compound  symmetry  case  functional  result  experiment
CuAgF$_6$  R$\bar{3}$, rhombohedral  -  DFT (r2SCAN)  ρ 4.751 g/cc; mean nearest-neighbour distance 1.899 Å  -
NbHf$_2$Te$_6$  P$\bar{3}$1m, trigonal  -  r2SCAN+D3(BJ)  ρ 7.696 g/cc; mean nearest-neighbour distance 2.835 Å; lattice parameter a 6.689 Å; lattice constant c 6.769 Å; mean interatomic distance between hafnium and its 6 nearest neighbouring atoms 2.862 Å; mean interatomic distance between niobium and its 6 nearest neighbouring atoms 2.828 Å  -
RuVP  F$\bar{4}$3m, cubic  -  DFT (r2SCAN)  ρ 6.877 g/cc; mean nearest-neighbour distance 2.430 Å; lattice parameter a 5.612 Å; mean P-site bond distance (CN = 4) 2.430 Å  -
NbCoSi2  P4/nmm  -  DFT (r2SCAN)  ρ 6.338 g/cc; mean nearest-neighbour distance 2.428 Å; lattice parameter a 3.581 Å; lattice constant c 8.500 Å; mean Co-site bond distance (CN = 8) 2.390 Å  -
Be$_2$HgS$_2$Se  R3m, rhombohedral  -  hybrid DFT (HSE06)  ρ 5.397 g/cc; mean nearest-neighbour distance 2.207 Å; lattice parameter a 3.670 Å; lattice constant c 28.63 Å; mean Be-site bond distance (CN = 4) 2.197 Å  -
InGaTe2S  Cm  -  r2SCAN+D3(BJ)  ρ 5.429 g/cc; mean nearest-neighbour distance 2.538 Å; lattice parameter a 21.03 Å; unit-cell parameter b 4.079 Å; lattice constant c 6.768 Å; ∠(a, c) of the conventional cell 96.10 degrees  -
magnetite (ferroferric oxide)  -  -3% [001] uniaxial strain  DFT (r2SCAN)  ρ 5.133 g/cc; mean nearest-neighbour distance 1.953 Å; d$_{min}$(Fe–first shell) 1.919 Å; longest Fe bond length in the first coordination shell 2.067 Å; mean strain normal to the load axis 1.179 %  unstrained Fe3O4 (Fd-3m): density 5.2 g/cm³ (293 K)
ScY$_2$MgP  P4/mmm, tetragonal  -  DFT (r2SCAN)  ρ 3.266 g/cc; mean nearest-neighbour distance 2.786 Å; lattice parameter a 5.347 Å; lattice constant c 4.944 Å; mean P-site bond distance (CN = 6) 2.606 Å  -
Pb2ZnSSe2  P-3m1  -  DFT (r2SCAN)  ρ 7.506 g/cc; mean nearest-neighbour distance 2.846 Å; lattice parameter a 4.092 Å; lattice constant c 10.22 Å; mean Zn-site bond distance (CN = 6) 2.739 Å  -
ordered SiS$_{0.5}$Te$_{0.5}$Se  Cm, monoclinic  -  r2SCAN+D3(BJ)  ρ 3.500 g/cc; mean nearest-neighbour distance 2.251 Å; lattice parameter a 11.55 Å; unit-cell parameter b 5.860 Å; lattice constant c 6.018 Å; ∠(a, c) of the conventional cell 119.5 degrees  -
NbC  Cmcm  -  DFT (r2SCAN)  ρ 7.006 g/cc; mean nearest-neighbour distance 2.172 Å; lattice parameter a 3.121 Å; unit-cell parameter b 10.27 Å; lattice constant c 3.105 Å; mean C-site bond distance (CN = 2) 2.187 Å  NbC (Fm-3m): density 7.7 g/cm³
double perovskite ScBa$_2$SbO$_6$  -  under biaxial strain of +2.25% in the (001) plane  DFT (r2SCAN)  ρ 6.228 g/cc; mean nearest-neighbour distance 2.198 Å; d$_{min}$(O–first shell) 1.984 Å; longest O bond length in the first coordination shell 2.175 Å; out-of-plane strain normal to (001) -1.348 %  unstrained ScBa2SbO6 (tetragonal): density 6.54 g/cm³
SrAuO2  C2/m  -  hybrid DFT (HSE06)  ρ 8.261 g/cc; mean nearest-neighbour distance 2.157 Å; lattice parameter a 7.086 Å; unit-cell parameter b 9.871 Å; lattice constant c 3.639 Å; ∠(a, c) of the conventional cell 90.04 degrees  -
RhFrF$_6$  R$\bar{3}$, rhombohedral  -  DFT (r2SCAN)  ρ 4.981 g/cc; mean nearest-neighbour distance 2.033 Å  -
PdLaAs$_2$  R$\bar{3}$m, rhombohedral  -  DFT-PBEsol  ρ 7.936 g/cc; mean nearest-neighbour distance 2.722 Å; lattice parameter a 4.299 Å; lattice constant c 15.50 Å; mean Pd-site bond distance (CN = 6) 2.616 Å  -
PtZrHfS$_6$  P3m1, trigonal  -  r2SCAN+D3(BJ)  ρ 5.723 g/cc; mean nearest-neighbour distance 2.495 Å; lattice parameter a 3.608 Å; lattice constant c 16.91 Å; mean S-site bond distance (CN = 3) 2.496 Å  -
Al2SiS  I-42d  -  DFT (r2SCAN)  ρ 2.188 g/cc; mean nearest-neighbour distance 2.409 Å; lattice parameter a 5.545 Å; lattice constant c 11.27 Å; mean S-site bond distance (CN = 4) 2.424 Å  -
Sc6Bi2PS3  C2/m  -  DFT (r2SCAN)  ρ 5.388 g/cc; mean nearest-neighbour distance 2.670 Å; lattice parameter a 6.782 Å; unit-cell parameter b 11.70 Å; lattice constant c 6.725 Å; ∠(a, c) of the conventional cell 109.7 degrees  -
IrNiRu  I4mm, tetragonal  -  DFT (r2SCAN)  ρ 15.17 g/cc; mean nearest-neighbour distance 2.589 Å; lattice parameter a 2.675 Å; lattice constant c 10.76 Å; mean Ir-site bond distance (CN = 12) 2.640 Å  -
NbFr$_2$SeI$_5$  I4mm, tetragonal  -  DFT (r2SCAN)  ρ 5.226 g/cc; mean nearest-neighbour distance 3.020 Å; lattice parameter a 8.183 Å; lattice constant c 11.88 Å; mean nearest-neighbour distance of I 2.872 Å  -
CsK3Zn2Se4  Cm  -  DFT (r2SCAN)  ρ 3.695 g/cc; mean nearest-neighbour distance 2.851 Å; lattice parameter a 15.20 Å; unit-cell parameter b 6.499 Å; lattice constant c 7.144 Å; ∠(a, c) of the conventional cell 117.4 degrees  -
IrMo$_2$  I4/mmm, tetragonal  -  DFT (r2SCAN)  ρ 13.99 g/cc; mean nearest-neighbour distance 2.722 Å; lattice parameter a 2.722 Å; lattice constant c 12.31 Å; mean Ir-site bond distance (CN = 12) 2.734 Å  -
Zn$_4$OTe$_3$  P$\bar{4}$3m, cubic  under biaxial strain of +3% in the (001) plane  DFT (r2SCAN)  ρ 5.723 g/cc; mean nearest-neighbour distance 2.307 Å; d$_{min}$(O–first shell) 2.094 Å; longest O bond length in the first coordination shell 2.094 Å; out-of-plane strain normal to (001) -3.711 %  -
Mo$_7$Al  P4/mmm, tetragonal  -  DFT (r2SCAN)  ρ 9.359 g/cc; mean nearest-neighbour distance 2.710 Å; lattice parameter a 4.422 Å; lattice constant c 6.340 Å; mean Al-site bond distance (CN = 8) 2.741 Å  -